Calculated properties

crystal & space group & theory & remark & result \\
\hline
monoclinic Hf10Ta2Be4HgSi8Te4 & C2/m & r2SCAN+rVV10 & with spin-orbit coupling & energy above the lowest-energy combination of other phases 61 meV atom⁻¹ \\
Rb4Nb19O49 & Immm & r²SCAN & - & energy above the lowest-energy combination of other phases 9 meV atom⁻¹; density of states at the Fermi energy 0.08 per eV per atom \\